Calculated properties

crystal  space group  system  method  remark  top zone-centre optical mode [cm-1]
Pd5ZnAl2  Cmmm  -  PET-OMat-S (machine-learned potential)  without LO-TO splitting  245
MgTaPd₆  P4/mmm  -  HISS  without LO-TO splitting  239
WRu₆Ti₅  Cmmm  -  DFT-PBEsol  without LO-TO splitting  327
Pd2CoSn  F-43m  -  SevenNet-0 (machine-learned potential)  without LO-TO splitting  168
HgSnBi  I4mm  -  MACE-MPA-0 (machine-learned potential)  without LO-TO splitting  68
PdLi₄  Immm  -  PET-OMAD-S (machine-learned potential)  without LO-TO splitting  440
BePbPSb  Cc  -  DFT-PBEsol  without LO-TO splitting  608
Sc₂TaMn₂  Cmmm  -  DFT-PBEsol  without LO-TO splitting  256
ordered Mg₀.₈Hg₀.₂Te  R-3m  -  PET-MAD-S 1.6 (machine-learned potential)  without LO-TO splitting  265
MnIr₂Al₄  R-3m  -  SevenNet-0 (machine-learned potential)  without LO-TO splitting  307
ordered Cd₀.₅Zn₀.₅Te  R3m  -3% (0001) biaxial strain  DFT-r2SCAN  without LO-TO splitting  177
NaCuIn₂Se₄  I-42m  -  MACE-MPA-0 (machine-learned potential)  without LO-TO splitting  205
C₃H₅AuFAs  P2₁/m  -  r2SCAN+D3(BJ)  without LO-TO splitting  3207
Cd₇Cu  Fmmm  -  DFT-PBEsol  without LO-TO splitting  163
Fe₃PdNi₁₂  P4/mmm  -  EAM (force field)  without LO-TO splitting  307
TaSiC₂  P-4m2  -  DFT-PBEsol  without LO-TO splitting  724